We ran PBEsol on r2SCAN+rVV10 geometries on perovskite SrZrO3 with 2 Bi substituting for Sr and 1 Sr vacancy per 8 formula units (Pm-symmetry configuration, lowest in energy of those found, stress σ = 0, pseudocubic directions with c ≥ b ≥ a) (remark: not checked against measurements) and found that its average strontium Born charge along a is 2.51 e, its avg. Sr Born effective charge (BEC, bb component) is 2.57 e, its average Born effective charge of Sr along the c axis is 2.61 e, its average bismuth Born charge along a is 5.04 e, its avg. Bi Born effective charge (BEC, bb component) is 3.40 e and its average Born effective charge of Bi along the c axis is 4.24 e.